First-principles data

Within HSE06+D3(BJ), Ti$_{3}$STe$_{5}$ [P3m1] is found to have a density of states N(E) averaged over approximately E$_{F}$ ± 0.2 eV of 0.231 states/eV per atom.